Relaxed structures from a DFT study of amorphous Ti36Al54O10; melt-quenched

They can include metastable forms, forms that only their symmetry keeps from distorting, and reference structures, such as a clean host or a free molecule. Many lattices were held, and may come from another functional. Learned potentials proposed many of the starting structures, and made any amorphous part.

A cell of the glass (76 Al, 14 O and 50 Ti atoms), relaxed in PBEsol with its volume free:
140
Lattice="12.9369 0 0 0 12.9369 0 0 0 12.9369" pbc="T T T"
Al 0.218 1.388 0.003
Ti 10.547 6.432 0.034
Al 5.239 1.14 0.145
Ti 5.35 7.504 0.064
Ti 12.881 11.506 0.067
Ti 4.624 4.105 0.235
Ti 9.942 11.163 0.214
Ti 2.636 12.66 0.316
Ti 11.57 3.754 0.676
Al 4.07 10.144 0.778
Ti 1.55 3.676 0.909
O 6.945 8.628 0.917
Ti 1.761 8.915 1.019
Ti 7.964 0.093 1.076
Al 2.902 6.306 1.078
O 8.031 10.987 1.067
Ti 8.107 5.028 1.449
O 10.119 5.034 1.355
Al 9.972 8.575 1.397
Al 11.017 0.235 1.696
Al 3.444 1.965 1.667
Al 9.28 2.378 1.939
Al 5.601 5.725 2.042
Al 12.466 7.647 1.977
Al 5.982 2.98 2.231
Ti 6.381 10.481 2.221
Al 1.118 0.885 2.324
Al 11.715 10.576 2.348
Al 1.359 11.242 2.384
Al 4.048 12.223 2.538
Al 4.391 8.188 2.581
Ti 7.146 7.727 2.715
Al 3.499 4.336 2.774
Al 0.559 5.187 2.848
Ti 9.046 10.656 2.806
Ti 12.016 2.595 2.974
Ti 10.733 5.663 3.103
Al 6.419 0.224 3.201
Al 1.955 7.649 3.398
Ti 9.176 0.444 3.85
Al 10.877 8.55 3.88
Al 3.136 10.063 4.042
Al 4.227 1.45 4.138
O 11.215 3.993 4.065
Al 7.869 5.446 4.083
Ti 12.382 12.877 4.185
Al 1.581 2.668 4.271
Ti 7.189 2.472 4.449
Al 5.037 6.349 4.561
Ti 0.434 9.826 4.612
Al 5.769 9.204 4.696
Al 2.101 12.386 4.721
Al 7.486 11.346 4.832
Al 2.374 5.459 4.921
Ti 12.849 6.962 4.926
Al 8.498 8.813 4.92
O 10.659 0.017 4.957
Ti 9.629 3.487 5.006
Ti 4.795 11.904 5.162
Al 4.419 3.724 5.274
Ti 10.248 11.001 5.284
O 12.294 11.258 5.297
O 8.781 1.722 5.441
Ti 12.601 4.343 5.467
Al 9.979 6.495 5.541
Ti 3.221 8.02 5.818
Al 6.648 4.445 6.232
Ti 6.9 7.183 6.233
Al 5.769 1.302 6.361
Al 11.219 8.667 6.496
Al 3.087 0.944 6.621
Al 0.143 1.668 6.586
Ti 10.126 0.68 6.67
Ti 2.237 3.462 6.842
Ti 2.583 10.596 6.881
Al 0.78 8.597 7.058
O 10.663 11.776 7.099
Al 1.436 6.075 7.174
Al 7.511 9.737 7.243
Ti 12.533 11.219 7.213
Ti 8.177 2.449 7.332
Al 10.834 3.229 7.332
Ti 4.419 5.823 7.272
Al 7.531 12.417 7.316
Al 8.829 5.069 7.401
Al 5.009 9.371 7.408
Ti 11.602 6.221 7.787
Al 4.7 12.175 7.795
Ti 9.192 7.762 7.942
Al 4.566 3.028 8.091
Ti 9.681 10.772 8.383
Al 1.484 12.546 8.392
Ti 0.146 4.1 8.451
Al 3.053 8.005 8.581
O 9.727 5.964 8.819
Al 6.482 7.157 8.827
Al 6.362 1.192 8.985
Al 6.567 4.552 8.959
Al 11.581 8.932 9.1
Al 2.119 2.066 9.178
Al 2.689 4.676 9.17
Al 9.278 0.611 9.275
Ti 12.348 1.269 9.304
Al 1.038 10.039 9.37
Al 3.579 10.668 9.586
Ti 6.334 11.309 9.653
O 12.053 3.134 9.846
Ti 10.507 4.346 9.758
Al 0.946 6.727 9.798
Al 7.887 9.063 9.901
Al 8.151 2.819 10.226
O 10.859 0.529 10.346
Al 4.177 0.424 10.386
Ti 11.642 11.524 10.431
Al 4.595 6.11 10.459
Ti 8.766 6.548 10.5
Al 11.546 6.75 10.64
Al 5.234 8.946 10.711
Al 8.784 11.345 10.765
Al 5.365 2.931 10.87
Al 1.26 12.919 10.978
Ti 0.281 3.599 11.336
Ti 7.2 0.425 11.379
Ti 10.081 9.016 11.445
Al 2.715 7.864 11.615
Al 2.558 4.956 11.722
Ti 6.826 5.202 11.774
Al 2.124 10.477 11.809
Ti 2.773 2.263 11.872
Ti 12.848 8.778 11.891
Al 9.305 4.209 12.033
Ti 10.034 1.45 12.084
O 11.523 10.33 12.113
Al 5.179 11.667 12.082
O 11.808 2.371 12.206
O 8.925 12.69 12.197
Ti 7.171 9.982 12.431
Al 0.357 6.068 12.817
Al 7.375 2.719 12.892
Al 8.093 7.415 12.901

A cell of the glass (76 Al, 14 O and 50 Ti atoms), relaxed in PBEsol with its volume free:
140
Lattice="12.9467 0 0 0 12.9467 0 0 0 12.9467" pbc="T T T"
Al 9.184 4.059 0.033
Al 9.519 0.27 0.138
Al 7.313 1.807 0.115
Ti 4.753 2.943 0.111
Ti 8.908 8.538 0.069
Al 7.489 10.834 0.209
Al 0.269 4.918 0.349
Ti 5.31 12.492 0.336
Ti 6.336 7.525 0.431
Ti 11.528 8.991 0.572
Al 12.119 11.603 0.56
Al 6.735 4.721 0.726
Al 2.744 11.512 0.756
Al 4.411 5.692 0.985
O 12.149 1.731 1.148
O 10.311 7.459 1.247
Al 1.174 9.315 1.232
Al 2.457 3.475 1.508
Ti 11.341 3.481 1.452
Al 1.91 6.635 1.487
Al 4.757 9.732 1.529
Al 9.652 10.84 1.63
Ti 8.786 6.192 1.787
Al 3.185 0.807 2.145
Ti 12.141 6.7 2.06
O 5.826 8.316 2.202
Ti 11.008 0.58 2.288
Al 5.805 1.186 2.38
Ti 8.216 0.243 2.452
Al 7.595 8.948 2.47
Ti 0.57 1.71 2.551
Al 8.938 2.87 2.646
Al 6.434 11.402 2.6
Al 5.205 3.685 2.706
Ti 0.848 11.606 2.817
Ti 10.147 8.498 3.015
O 3.713 9.684 2.981
Ti 0.512 4.467 3.181
Ti 5.667 6.718 3.375
Al 10.483 5.033 3.53
Al 3.269 5.457 3.461
Al 12.696 9.024 3.467
Al 11.199 11.17 3.717
Ti 3.962 11.527 3.768
Al 2.579 2.853 4.015
Al 11.468 2.722 4.082
Al 7.37 4.777 4.06
Al 1.109 6.857 4.256
Ti 2.375 9.317 4.251
Ti 8.608 10.817 4.308
Al 8.417 7.128 4.442
Al 9.595 0.57 4.608
Al 12.342 0.371 4.731
Al 4.51 1.25 4.732
Ti 7.104 2.247 4.651
Al 1.988 0.299 4.818
Al 6.504 12.633 4.903
O 5.332 7.858 4.972
Ti 11.157 7.031 5.093
Ti 4.855 4.068 5.245
O 3.596 10.476 5.509
Al 0.489 11.012 5.461
Al 9.42 3.557 5.645
Al 12.456 4.937 5.59
O 7.11 10.997 5.561
Ti 3.648 7.039 5.702
Al 10.881 9.499 5.728
Ti 0.538 2.549 5.828
Al 2.144 4.707 5.754
Ti 5.56 9.687 5.829
Ti 6.425 6.81 6.331
Al 0.366 8.356 6.276
Ti 10.728 11.901 6.629
Al 8.583 8.597 6.675
Ti 4.131 12.104 6.745
Al 8.395 1.083 6.762
Al 3.018 2.147 6.803
Al 6.973 4.145 6.782
Al 11.032 1.715 6.907
Ti 5.731 1.661 7.007
O 4.271 8.499 7.118
Ti 2.599 9.55 7.096
Al 9.032 5.853 7.206
Ti 0.476 0.319 7.337
Ti 7.633 11.41 7.408
Al 1.666 6.518 7.581
O 5.6 10.853 7.594
Al 4.048 4.784 7.706
Al 11.273 4.525 7.797
Al 12.809 10.466 7.925
Al 11.308 7.495 8.029
O 9.44 11.441 8.085
O 5.995 7.119 8.22
Al 1.236 3.649 8.251
Ti 6.326 9.064 8.342
Ti 8.902 3.172 8.475
Ti 4.069 7.324 8.761
Al 2.085 11.646 8.85
Al 3.92 0.841 8.89
Ti 9.798 0.144 9.023
Ti 10.405 10.108 9.045
Al 5.879 3.35 9.121
Ti 7.093 5.81 9.115
Al 7.313 1.059 9.174
Al 8.815 7.81 9.313
Ti 11.87 2.421 9.365
Ti 1.063 8.369 9.38
Ti 5.626 11.779 9.411
Al 3.61 9.727 9.693
Al 1.442 1.22 9.808
Ti 12.275 12.399 9.757
Ti 9.782 5.253 9.964
Ti 3.404 3.257 10.099
Al 2.077 5.862 10.054
Al 12.385 5.859 10.106
O 11.085 0.888 10.407
Al 7.789 10.002 10.491
O 4.825 7.026 10.567
Al 10.922 8.077 10.879
Ti 9.504 1.975 11.02
Al 0.883 3.459 10.985
Al 7.514 3.763 11
Al 5.338 1.271 11.08
Al 12.493 10.056 11.074
Al 3.581 12.123 11.161
Al 7.763 12.612 11.233
Ti 5.184 5.284 11.287
Al 11.358 3.839 11.628
Al 1.994 9.767 11.681
Al 5.337 10.179 11.714
Al 8.072 6.297 11.763
Ti 10.052 10.848 11.763
Al 1.049 12.308 11.762
Ti 3.508 7.551 11.886
Ti 0.537 7.462 12.149
Ti 12.125 1.313 12.168
Al 2.752 4.784 12.242
Al 2.57 1.566 12.371
Ti 10.847 6.22 12.666
O 4.835 8.78 12.839

A cell of the glass (76 Al, 14 O and 50 Ti atoms), relaxed in PBEsol with its volume free:
140
Lattice="12.9016 0 0 0 12.9016 0 0 0 12.9016" pbc="T T T"
Al 8.016 4.613 0.129
Al 3.457 11.849 0.301
Al 1.779 7.442 0.394
Al 0.81 11.258 0.503
Ti 7.662 7.651 0.724
Al 5.224 3.781 0.95
Al 2.464 2.886 0.969
Al 4.633 1.15 1.091
Ti 12.283 2.594 1.058
Al 8.174 10.172 1.145
Al 10.595 11.139 1.064
Ti 7.315 1.825 1.192
O 12.33 4.667 1.303
Ti 12.25 6.745 1.27
Al 6.395 12.137 1.31
Al 4.136 7.069 1.368
Al 5.493 9.488 1.398
Ti 10.317 8.599 1.578
Ti 2.765 9.648 1.617
Al 9.85 0.7 1.7
Ti 1.312 5.094 1.89
Al 9.586 6.091 1.885
Al 12.897 9.213 2.047
Ti 2.117 0.36 2.116
Al 9.483 3.457 2.086
Al 12.384 12.82 2.101
Al 6.767 5.937 2.565
Ti 4.218 11.66 2.994
Ti 1.881 7.521 3.126
Al 3.795 2.432 3.174
Ti 4.138 5.208 3.207
O 12.821 6.312 3.226
O 6.288 11.855 3.191
Al 1.037 2.559 3.263
Ti 11.694 4.585 3.336
Ti 8.356 12.021 3.309
Al 6.524 3.521 3.394
Ti 1.301 11.069 3.441
Al 11.362 1.957 3.531
Ti 8.17 8.224 3.49
Ti 5.34 7.911 3.641
Al 11.133 10.437 3.581
O 2.216 5.546 3.692
Al 8.403 1.802 3.9
Ti 11.127 7.363 3.908
Ti 5.905 0.809 3.954
O 8.146 10.121 4.009
Ti 8.916 5.176 4.449
Al 3.348 9.551 4.407
Al 0.24 0.312 4.553
Ti 6.284 10.399 4.618
O 9.296 7.152 4.693
Al 2.324 4.067 4.936
Al 0.456 9.016 5.005
Al 10.319 0.058 5.144
Ti 0.665 6.269 5.143
Ti 2.735 1.086 5.261
Ti 6.077 5.718 5.275
Al 3.541 7.025 5.302
Al 4.809 3.392 5.356
Al 10.175 2.996 5.588
Ti 0.063 3.036 5.687
Ti 9.216 10.349 5.662
Al 4.597 12.094 5.828
Al 7.683 0.273 5.995
Al 11.339 5.281 5.997
Al 12.023 11.178 5.976
Al 2.068 11.263 6.024
O 7.866 5.38 6.131
Ti 7.444 3.304 6.329
Al 6.706 8.345 6.414
Ti 9.308 6.881 6.677
O 9.819 8.772 6.664
Al 5.199 1.444 6.914
Al 4.451 9.689 6.926
Al 0.509 0.634 7.068
Al 2.358 5.614 7.183
Ti 2.036 8.281 7.2
Ti 11.685 8.71 7.194
Ti 6.94 10.95 7.276
Al 2.349 2.571 7.441
Al 4.711 6.958 7.581
Al 9.451 1.782 7.78
Al 9.354 11.943 7.914
Al 9.813 4.467 7.993
Ti 7.237 6.041 7.979
Al 12.858 6.347 7.969
Ti 2.917 12.851 8
Ti 4.954 4.087 8.118
Al 0.533 10.889 8.095
Al 12.189 2.84 8.193
O 2.928 4.183 8.188
Ti 8.769 9.109 8.395
Ti 7.177 0.715 8.718
O 8.882 7.082 8.817
Al 7.413 3.451 9.03
Al 5.135 11.756 8.964
Al 11.741 0.182 9.057
Ti 2.901 10.153 9.163
Ti 5.858 8.998 9.265
Al 11.035 10.304 9.312
Al 0.413 8.642 9.494
Al 4.801 1.663 9.56
Ti 1.503 4.36 9.611
Ti 10.761 7.307 9.607
Al 1.27 1.526 9.682
Al 2.913 7.428 9.757
Al 11.742 4.803 9.937
Al 5.393 6.33 9.988
Ti 7.641 11.249 9.986
Al 9.432 0.655 10.235
O 7.758 9.23 10.237
Al 9.274 4.356 10.646
O 1.903 6.075 10.593
Ti 7.904 7.256 10.637
Al 0.93 11.674 10.555
Al 3.222 12.824 10.722
Al 5.349 3.891 10.943
Ti 11.811 2.306 10.951
O 11.271 10.439 11.125
Al 4.613 10.575 11.191
Al 7.315 2.133 11.288
Al 3.079 2.669 11.305
Al 0.158 6.593 11.368
Al 5.901 0.001 11.534
Ti 9.455 9.69 11.573
Al 2.139 9.511 11.703
Ti 11.351 12.366 11.767
Ti 4.489 8.133 11.899
Al 6.789 9.519 11.962
Al 0.824 3.862 12.111
Ti 3.232 5.319 12.117
Ti 12.238 9.116 12.227
Al 10.149 7.216 12.252
Ti 1.197 0.884 12.386
O 12.175 1.125 12.5
Al 9.607 2.275 12.55
Al 5.881 6.026 12.548
Ti 8.44 12.506 12.533
Ti 11.008 4.656 12.656
